Computed values

DFT-r2SCAN gives Tm5Ir3 [P63/mcm] an imaginary dielectric function ε_2 (interband only) at 3 eV of 16 and an imaginary dielectric function ε_2 (interband only) at 5 eV of 6.9. DFT-r2SCAN predicts that Mg5In2Si2 [Cmce] has an imaginary dielectric function ε_2 (interband only) at 0.5 eV of 58, an imaginary dielectric function ε_2 (interband only) at 0.75 eV of 51, an imaginary dielectric function ε_2 (interband only) at 1 eV of 42, an imaginary dielectric function ε_2 (interband only) at 1.25 eV of 49, an imaginary dielectric function ε_2 (interband only) at 1.5 eV of 45 and an imaginary dielectric function ε_2 (interband only) at 2 eV of 25. DFT-r2SCAN predicts that Au5CuY6 [Cmmm, No. 65] has an imaginary dielectric function ε_2 (interband only) at 0.5 eV of 63, an imaginary dielectric function ε_2 (interband only) at 0.75 eV of 49, an imaginary dielectric function ε_2 (interband only) at 1 eV of 28, an imaginary dielectric function ε_2 (interband only) at 1.25 eV of 12, an imaginary dielectric function ε_2 (interband only) at 1.5 eV of 6.1 and an imaginary dielectric function ε_2 (interband only) at 2 eV of 5.1. DFT-r2SCAN predicts that SnGa4Pt3Sr2 [P-4m2, No. 115] has an imaginary dielectric function ε_2 (interband only) at 3 eV of 7.2 and an imaginary dielectric function ε_2 (interband only) at 5 eV of 6.2. DFT-r2SCAN gives Pd3Ge2 [Cmcm, No. 63] an imaginary dielectric function ε_2 (interband only) at 3 eV of 12 and an imaginary dielectric function ε_2 (interband only) at 5 eV of 7.6. DFT-r2SCAN gives Zn6Au2Sr [P4/mmm, No. 123] an imaginary dielectric function ε_2 (interband only) at 3 eV of 6.7 and an imaginary dielectric function ε_2 (interband only) at 5 eV of 2.6. DFT-r2SCAN predicts that NbZrGeC [P-3m1, No. 164] has an imaginary dielectric function ε_2 (interband only) at 3 eV of 15 and an imaginary dielectric function ε_2 (interband only) at 5 eV of 10. DFT-r2SCAN predicts that AgAu4 [Immm] has an imaginary dielectric function ε_2 (interband only) at 3 eV of 6.8 and an imaginary dielectric function ε_2 (interband only) at 5 eV of 4.4.